DFT results

With r2SCAN on r2SCAN+rVV10 geometries, we obtain for a surface O atom (bonded to H and Si, and to Al of the adsorbate; donating an H bond to O; 0.1 Å below the adsorbate-free surface's top heavy atom) beside intact adsorbed AlI3 on α-cristobalite SiO2(101) with 4.9 single silanols per nm² (coverage 0.61 per nm²) a Bader charge of O (ground state) of -1.58 e and a Bader charge of O (with the core hole, counting its charge) of -0.97 e.
With DFT (r2SCAN), we obtain for a Zn atom (bonded to 4 O; 3.10 Å from the defect) at interstitial H (charge -1; as H on metal; nearest metals Zn at 1.6 Å, Ga at 2.1 Å, Ga at 2.4 Å, Zn at 3.0 Å and Zn at 3.1 Å) in a-GaZnO (Ga:Zn = 1:1) (remark: such values missed their lab check; a learned potential made the glass; usually not the lowest form at this charge) a quadrupole coupling C_Q of ⁶⁷Zn of 32.6 MHz and a field-gradient asymmetry η of 0.61.